clean NiAl(110), HfCl4 adsorbed on a full inhibitor layer of aniline (bound by aniline → C6H6N* + ½ H2; 4.3 per nm²), supercell area of 0.92 nm²
functional: r2SCAN+rVV10
d(Hf_mol···C_inh), shortest: 3.03 Å
height of the precursor Hf atom above the topmost heavy atom of the undisturbed layer: 2.1 Å
net QTAIM (Bader) charge of the adsorbed species: -0.03 e

Mo(110) (clean surface), HfCl4 adsorbed on a full inhibitor layer of pyridine (bound by pyridine → C5H4N* + ½ H2; 4.6 per nm²), supercell area of 1.54 nm²
functional: r2SCAN+rVV10
d(Hf_mol···C_inh), shortest: 2.75 Å
height of the precursor Hf atom above the topmost heavy atom of the undisturbed layer: 1.8 Å
net QTAIM (Bader) charge of the adsorbed species: -0.12 e

clean C54-TiSi₂(001), HfCl4 adsorbed on a full inhibitor layer of trimethoxy(propyl)silane (bound by Si(nPr)(OMe)3 → SiC5H13O2* + CH3O*; 1.3 per nm²), supercell area of 1.57 nm²
functional: r2SCAN+rVV10
remark: the slab has a lower form
d(Hf_mol···C_inh), shortest: 2.83 Å
nearest-neighbour distance from the molecule's Cl to surface Ti: 2.58 Å
d(Hf_mol···O_inh), shortest: 2.11 Å
height of the precursor Hf atom above the topmost heavy atom of the undisturbed layer: 0.7 Å

W(110) (clean surface), tetrakis(dimethylamido)hafnium adsorbed on a full inhibitor layer of C6H6 (bound by C6H6 → C6H5* + ½ H2; 2.7 per nm²), supercell area of 1.48 nm²
functional: r2SCAN+rVV10
d(Hf_mol···C_inh), shortest: 3.66 Å
height of the precursor Hf atom above the topmost heavy atom of the undisturbed layer: 3.4 Å
net QTAIM (Bader) charge of the adsorbed species: 0.01 e

amorphous InGaZnO₄ with 6.9×10¹⁴ OH/cm², HfCl4 adsorbed on a full inhibitor layer of (dimethylamino)trimethylsilane (bound by SiMe3(NMe2) + H* → SiC3H9* + C2H7N; 3.4 per nm²), less one molecule per cell,, supercell area of 1.16 nm²
functional: r2SCAN+rVV10
remark: it binds more strongly between the inhibitors; one patch of a glass that a learned potential made; the slab has a lower form
d(Hf_mol···C_inh), shortest: 3.72 Å
height of the precursor Hf atom above the topmost heavy atom of the undisturbed layer: 1.5 Å
net QTAIM (Bader) charge of the adsorbed species: 0.00 e

Cu(100) (clean surface), HfCl4 adsorbed on a full inhibitor layer of aniline (bound by aniline → C6H6N* + ½ H2; 3.9 per nm²), supercell area of 1.01 nm²
functional: r2SCAN+rVV10
d(Hf_mol···C_inh), shortest: 3.14 Å
height of the precursor Hf atom above the topmost heavy atom of the undisturbed layer: 1.3 Å
net QTAIM (Bader) charge of the adsorbed species: -0.05 e